| crystal | system | theory | remark | energy of the pre-reaction complex relative to the gas-phase molecule and the bare glass [eV] |
|---|---|---|---|---|
| hydrogenated amorphous silicon carbonitride (SiCN:H) with 39% H (modelled as Si36N22C28H54) | reaction Si-N + HCl → Si-Cl + H-N of one molecule with one Si-N bond, at one 1.77 Å bond picked for a low transition state, with the attacked Si bonded to 1 H, 1 N and 2 C, and the leaving N to 1 H and 2 Si at angles of 114° and 121° to the bond | r2SCAN on r2SCAN+rVV10 geometries | not checked against measurements; the glass is a bond-switching model | -0.18 |
| porous low-k organosilicate glass (SiCOH) with two methyl groups per three Si atoms (simulated as Si27C18O45H54) | reaction Si-CH3 + NH3 → Si-NH2 + CH4 of one molecule with one Si-CH3 bond, at a typical Si–C linkage of 1.84 Å, target Si bonded to 3 O and 1 C, leaving C to 3 H and 1 Si, with Si–C–X angles of 109°, 111° and 112° | r2SCAN on r2SCAN+rVV10 geometries | not checked against measurements; the glass is a bond-switching model | -0.24 |